First-principles data

At the DFT-r2SCAN level, HfBaSeS₂ (#123) shows a r2SCAN E_g w/o SOC of 0.83 eV.

At the DFT-r2SCAN level, SnZn₂K₄Ge (#38) shows a r2SCAN E_g w/o SOC of 0.48 eV.

According to DFT-r2SCAN, PaSr₂Tl₃Te₆ (#12) has a r2SCAN E_g w/o SOC of 0.94 eV.

According to DFT-r2SCAN, C16H15BrN2O2 (Cc) has a r2SCAN E_g w/o SOC of 1.58 eV.

At the DFT-r2SCAN level, KCsSiTeS₂ (#12) shows a r2SCAN E_g w/o SOC of 2.36 eV.

At the DFT-r2SCAN level, Sr2ZnBiSb (Cmc21) shows a r2SCAN E_g w/o SOC of 0.52 eV.

At the DFT-r2SCAN level, C₆H₉N₃S (#2) shows a r2SCAN E_g w/o SOC of 2.87 eV.

Experimentally, PtSe2 (1T, P-3m1) has a band gap of 0.62 eV (film, bilayer, scanning tunneling spectroscopy). According to DFT-r2SCAN, platinum(IV) selenide (#166) has a r2SCAN E_g w/o SOC of 0.20 eV.